We ran r2SCAN on Ti3Co2Ir (space group P4/mmm) and found that its optical dielectric constant (real part, 633 nm) is 14 and its imaginary part of the relative permittivity at 633 nm is 20.

When tetragonal Al4MgPd3Sr2 (space group P-4m2, No. 115) is calculated with r2SCAN, the optical dielectric constant (real part, 633 nm) is -13 and the imaginary part of the relative permittivity at 633 nm is 8.2.

When hexagonal CuSiYb (space group P63/mmc, No. 194) is calculated with r2SCAN, the optical dielectric constant (real part, 633 nm) is -13 and the imaginary part of the relative permittivity at 633 nm is 12.

We ran r2SCAN on orthorhombic AlPtZn2 (space group Pmmn, No. 59) and found that its optical dielectric constant (real part, 633 nm) is -1.6 and its imaginary part of the relative permittivity at 633 nm is 17.

When orthorhombic AlCa4Sn3 (space group Pmm2, No. 25) is calculated with r2SCAN, the optical dielectric constant (real part, 633 nm) is 9.1 and the imaginary part of the relative permittivity at 633 nm is 13.

When trigonal CaHf2P3 (space group P-3m1, No. 164) is calculated with r2SCAN, the optical dielectric constant (real part, 633 nm) is 5.3 and the imaginary part of the relative permittivity at 633 nm is 5.2.

When tetragonal GeIr2LaP (space group P4/nmm, No. 129) is calculated with r2SCAN, the optical dielectric constant (real part, 633 nm) is 0.73 and the imaginary part of the relative permittivity at 633 nm is 14.

When hexagonal La2Ru12Si7 (space group P-6, No. 174) is calculated with r2SCAN, the optical dielectric constant (real part, 633 nm) is 1.4 and the imaginary part of the relative permittivity at 633 nm is 25.

We ran r2SCAN on Mg4Ir7As6 (space group Im-3m) and found that its optical dielectric constant (real part, 633 nm) is 13 and its imaginary part of the relative permittivity at 633 nm is 22.

When Ti2TaRu (space group P4/mmm) is calculated with r2SCAN, the optical dielectric constant (real part, 633 nm) is 6.0 and the imaginary part of the relative permittivity at 633 nm is 24.

We ran r2SCAN on cubic FeGeMnV (space group F-43m, No. 216) and found that its optical dielectric constant (real part, 633 nm) is 33 and its imaginary part of the relative permittivity at 633 nm is 63.

When orthorhombic IrMgPdZn (space group Pmmm, No. 47) is calculated with r2SCAN, the optical dielectric constant (real part, 633 nm) is -4.3 and the imaginary part of the relative permittivity at 633 nm is 21.